Calculated properties

barium and tungsten co-doped tetragonal-phase ZrO2 (P42/nmc), at 3.12% and 3.12% of cation sites, respectively, fully relaxed, single Zr30BaWO64 SQS by r2SCAN+rVV10 (remark: this method missed its lab check) -> energy relative to the polar Pca21 phase 8.3 meV per formula unit
hafnon (HfSiO4), nitrogen on the oxygen site (N_O), M_tot = 1 μ_B at q = +2, M_tot = 0 μ_B at q = +1, metastable state at q = +2 by r²SCAN (remark: one charge is never the lowest (negative U); the same atoms are lower as another defect; the spin is unsure; from an extrapolated curve; such values missed their lab check) -> relaxation energy (charge +2, from the geometry of charge +1) 1.11 eV, Huang Rhys factor (charge +2, from the geometry of charge +1) 26